| Formula | Space group | Case | Method | Remark | Result |
|---|---|---|---|---|---|
| H_O in a-InGaO (In:Ga = 1:2) | - | site-averaged, EF at the CBM, relative to ½O2 and ½H2 | r²SCAN | a learned potential made the glass; not checked against measurements; some of its traps are shallow in r2SCAN, and may ionise in a larger cell | formation energy (charge -1) 4.93 eV |
| Ti–Sn pair (neutral atoms, isolated) | - | lowest-lying state found, unrestricted orbitals | scalar-relativistic r²SCAN | - | net number of unpaired spins (0.25 Å apart) 2; net number of unpaired spins (0.3 Å apart) 2; net number of unpaired spins (0.35 Å apart) 2; net number of unpaired spins (0.4 Å apart) 0.00; net number of unpaired spins (0.45 Å apart) 0.00; net number of unpaired spins (0.5 Å apart) 2 |
| hydroxylated α-cristobalite SiO2(101) (4.9 OH/nm², single silanols) | - | etch step (*O)3SiBr + HCl(g) → (*O)2SiBrCl + *OH (HCl breaking the Si-O back bond), in-plane cell area of 1.63 nm² | HSE06-D3(BJ)//r²SCAN+rVV10 with a CCSD(T) cluster correction | not checked against measurements | adsorption energy before reaction (negative if bound) -0.34 eV; reaction energy (from the separated reactants to the product) 1.05 eV |
| the gas-phase abstraction WH2Cp2 + H → WHCp2 + H2 | - | - | ωB97M-V//ωB97X-D3(BJ) | - | Eckart tunneling factor at the highest transition state (100 °C) 1; Eckart tunneling factor at the highest transition state (200 °C) 1; Eckart tunneling factor at the highest transition state (300 °C) 1; Eckart tunneling factor at the highest transition state (400 °C) 1 |
| gas-phase dissociative electron attachment e⁻ + AsCl2(NEtMe) → AsCl2 + NEtMe⁻ | - | - | PBE0-D3(BJ)//ωB97X-D3(BJ) | not checked against measurements | thermochemical threshold energy at 0 K 1.95 eV |
| AlCl-precovered Rh(111) (9.9 AlCl per nm²) with adsorbed N(CH3)3 | - | A = 1.01 nm² | rev-vdW-DF2 | this method missed its lab check on clean surfaces; it binds differently on the clean surface | change in adsorption energy from the clean surface (positive if weaker) 0.95 eV |
| clean Cu(111) surface | - | C6H6 adsorbed, supercell area of 0.88 nm² | r²SCAN+rVV10 | - | molecular adsorption energy (negative if bound) -0.79 eV |
| a-HfO2 (6.7 OH/nm²) | - | reaction [C4H10O3P]H* + Ru(EtCp)2 → [C4H10O3P]Ru(EtCp)* + EtCpH (Ru(EtCp)2 = bis(ethylcyclopentadienyl)ruthenium) at a full inhibitor layer of butylphosphonic acid (bound by BuPO3H2 + OH* → PC4H10O3* + H2O; 3.3 per nm²), 1.19 nm² supercell, gas pressure 10 Pa | transition-state theory on HSE06-D3(BJ)//r²SCAN+rVV10 | not checked against measurements; from a constrained structure, not a true saddle; one patch of a glass that a learned potential made; with estimated vibrations | Arrhenius activation energy of the reaction from the adsorbed state (250 °C) 2.91 eV; log10 of the rate constant of the reaction from the adsorbed state in s⁻¹ (250 °C) -15.5; log10 of the reverse rate constant in s⁻¹ (250 °C) 4.0; log10 of the reaction probability per collision (250 °C) -27.2 |
| bare Ru(0001) | - | N atom (bonded to 2 C and Si, and to Ru of the surface) of intact adsorbed SiMe3(NEt2), coverage 0.99 per nm² | r²SCAN ΔSCF on r²SCAN+rVV10 geometries | its lab check passed, but had no case like this | core-level N 1s binding energy (from the Fermi level, calibrated to one measured line) 399.08 eV |
| amorphous InGaZnO4 (cooled at 3 K/ps) | - | O atom (bonded to 1 In, 1 Ga and 2 Zn at 1.98 to 2.23 Å), defect-free, quenched sample 1 | r²SCAN with semicore states | such values missed their lab check; a learned potential made the glass | quadrupole coupling C_Q of ¹⁷O -2.30 MHz |
| amorphous indium-gallium oxide (1:1 In:Ga) | - | Ga atom (bonded to 5 O; 3.19 Å from the defect) at an O vacancy holding two H (charge 0; as two H on metals; the missing O was bonded to 2 In and 1 Ga; nearest metals Ga at 1.9 Å, In at 2.1 Å, In at 2.2 Å, Ga at 3.6 Å and In at 3.7 Å) | LAK on r²SCAN geometries | such values missed their lab check; a learned potential made the glass | quadrupole coupling C_Q of ⁷¹Ga 10.2 MHz |
| wurtzite AlN | P63mc | vacancy of Al, charge -1, spin 1, about Cs symmetry, nucleus: Al with 4 N at 1.87 to 1.93 Å, 1.87 Å from the atom with the most spin, mean of 2 alike | HSE06 | - | quadrupole coupling eQVzz/h of ²⁷Al 6.29 MHz; field-gradient asymmetry η 0.10; net spin on the atom (in its Voronoi cell) -0.003 electrons; net s spin on the atom (in its PAW sphere) -0.003 electrons; net p spin on the atom (in its PAW sphere) -0.005 electrons; net d spin on the atom (in its PAW sphere) 0.003 electrons |